Computed values

crystal; space group; functional; volume [Å³/atom]
SSeZn2; P-4m2, no. 115; PBEsol; 21